At the r2SCAN level, a neutral Rh vacancy in RhPdO2 [R-3m] (28-atom cell) shows a density of states within about 0.4 eV of the Fermi energy of 0.487 states/eV per atom.
According to SevenNet-l3i5 (machine-learned potential), the neutral point defect Vac_F in yttrium fluoroselenide [P4/nmm] (24-atom supercell, referenced to the pure elements) has a defect formation enthalpy ΔH_f of 5.64 eV.
At the r2SCAN level, the neutral point defect N_i in Ta2PdC [R-3m] (28 atoms/cell) shows a largest host-atom relaxation distance of 0.213 Å.
According to r2SCAN, the (110) face of V2MoAu [P4/mmm] (d_slab = 8.8 Å) has a work function of 4.67 eV.
According to HSEsol, a film with its surfaces parallel to the (100) planes of MoRu2Ni (thickness ≈ 8 Å, indexed as {11-20} in the underlying hexagonal cell, Cu substituted for the outermost Ni) has a calculated band-gap energy of 0.00 eV.
At the HSE06 level, the point defect N_O in cesium plutonyl chloride [C2/m] (25% N substitution) (remark: doubtful) shows a calculated largest gap near E_F of 2.408 eV.
According to PBEsol, the (0001) surface of Pt2AgTe3 [P-3m1] (15.5 Å film) has a density of states within about 0.2 eV of the Fermi energy of 0.217 states/eV per atom.
According to r2SCAN, the neutral point defect Vac_S in Y8GeAs4S3 [R-3m] (32 atoms/cell) has a density of states within about 0.4 eV of the Fermi energy of 0.262 states/eV per atom.
At the optB86b-vdW level, the neutral point defect Vac_La (site 1 of 2) in La6Rh2CoAu [R3] (30 atoms/cell) shows a density of states within about 0.4 eV of the Fermi energy of 0.836 states/eV per atom.
At the PBEsol level, NiAuIn4 [P4/mmm] shows a compression modulus of 86 GPa.
At the r2SCAN level, the (10-10) face of MoNi5 [P-62m] (d_slab = 15.1 Å) shows a density of states within about 0.2 eV of the Fermi energy of 1.138 states/eV per atom.
At the HSE06 level, the (100) face of MgHfZn [P4/nmm] (d_slab = 8.0 Å) shows a density of states within about 0.2 eV of the Fermi energy of 0.467 states/eV per atom.
According to HISS+SOC, ScRuSi [P-62m] has a density of states within about 0.2 eV of the Fermi energy of 0.114 states/eV per atom.
According to PBEsol, Fe2Co7Al3 [Immm] has a compression modulus of 206 GPa.
At the HISS level, Hf3TaRu4 [P4/mmm] shows a density of states within about 0.4 eV of the Fermi energy of 0.317 states/eV per atom.
According to rSCAN, VMoSiGe3 [Cm] has a density of states within about 0.4 eV of the Fermi energy of 0.338 states/eV per atom.
At the PET-MAD-S 1.6 (machine-learned potential) level, a substitutional vanadium impurity at the tantalum site in Ti3TaC2N2 [R-3m] (1-in-4 replacement) shows an energy of substitution of 0.31 eV.
According to WC, the (001) surface of CoPSe [Pbca] (5.5 Å film) (remark: doubtful: it includes the strain energy of another functional's geometry) has a surface energy of 0.73 J/m^2.
According to MACE-MPA-0 (machine-learned potential), Mn4FeCo3Al4 [I4mm] has an isotropic shear modulus μ (Hill approximation) of 93.75 GPa, a modulus of elasticity (Hill average) of 235.7 GPa, a largest normal-mode wavenumber at the simulation cell's Brillouin-zone center of 328.7 cm^-1, a mixing energy relative to MnFeAl and MnCoAl in the P4/nmm structure of -11.49 meV atom⁻¹, a Poisson's ratio (Voigt–Reuss–Hill average) of 0.257 and a longitudinal acoustic velocity (polycrystalline average) of 6.565 km/s.
According to r²SCAN+SOC, a neutral Ta vacancy (site 1 of 5) in Ta5VC3 [P3m1] (36-atom cell) has a density of states within about 0.4 eV of the Fermi energy of 0.373 states/eV per atom.
At the HSE06 level, the (100) face of indium(III) phosphide [P42/mnm] (d_slab = 7.2 Å) shows a mean NN distance of 2.489 Å, a separation of the film's two opposite outermost atomic planes of 4.844 Å and a minimum nearest-neighbour distance of 2.455 Å.
According to PBEsol, the point defect Bi_Co in Heusler FeCo2Ge [Fm-3m] (1-in-16 replacement) has an energy of substitution of 5.13 eV.
At the r2SCAN level, HfPtSi [P21/m] shows a minimum nearest-neighbour distance of 2.428 Å.
At the PBEsol level, the (001) face of Pt8Ni [I4/mmm] (d_slab = 5.8 Å) shows a net magnetic moment μ of 0.15 μ_B/atom.
At the r2SCAN level, Ca10InHg5 [Cmmm] (close pair) shows a shortest In–In distance of 2.942 Å.
At the r²SCAN+D3(BJ)+SOC level, the (100) surface of CeCu2Si2 [I4/mmm] (6.0 Å film) shows a work function of 4.00 eV.
At the PBEsol level, the neutral point defect Vac_N (site 2 of 3) in Hf2Mo4CN5 [C2] (36 atoms/cell) shows a density of states within about 0.4 eV of the Fermi energy of 0.387 states/eV per atom.
At the PBEsol level, the (100) face of ZrNi2Si2 [I4/mmm] (d_slab = 11.2 Å) shows a work function of 4.66 eV.
At the BLYP level, the (100) face of Au2Cu [Pnma] (d_slab = 8.3 Å) (remark: doubtful: it includes the strain energy of another functional's geometry) shows a surface energy of 0.42 J/m^2.
According to HSE06, the (100) face of SrAg2SbAs [P4/nmm] (d_slab = 9.2 Å) has a work function of 4.42 eV.
According to SevenNet-0 (machine-learned potential), In7Sn5 [Pmm2] (remark: doubtful: it relaxed to a cell whose proportions differ from the given one's by over 8%) has a ΔE_f of 0.00 eV per atom.
According to SevenNet-l3i5 (machine-learned potential), Ge3Ga2Si31 [Cm] (close pair) has a defect–defect interaction energy (negative if attractive) of 0.162 eV.